First-principles data

Compound, Space group, Case, Theory, Remark, Result
Zn8Ga3CrO8N4, #1, (110)-oriented surface, r2SCAN, -, surface energy 1.21 J/m²
BeGe2O5, #58, -, HSE06, -, calculated band gap 5.08 eV
AgBi2O6, #136, -, PBEsol, the magnetic order is undecided, net moment 0.05 μB per atom
Ti3Cu2O, P4132, -, r2SCAN, -, bulk modulus 164 GPa
BaSiN2, #64, (010)-oriented surface, r2SCAN, "on (010), O next to Ba, H to N", energy of H2O's fragments side by side in r2SCAN -1.02 eV
Zr2CO, #194, -, r2SCAN, -, density 6.88 g/cm³; energy above competing phases 104 meV/atom; cohesive energy 7.35 eV/atom; states at Fermi level 0.24 per eV per atom
LiMg2InO4, I4/mmm, -, r2SCAN+rVV10, -, energy of formation -2.49 eV per atom
Tb6ThSe8, #12, -, r2SCAN, -, volume 25.1 Å³ per atom